| Compound | Symmetry | Functional | Remark | Mixing energy relative to ZnHfO3 and ZnHfS3 in the R3c structure [meV/atom] |
|---|---|---|---|---|
| ZnHfS2O | Cc | PBEsol+U | doubtful: the cell and its end members may not have kept one structure | 0.507 |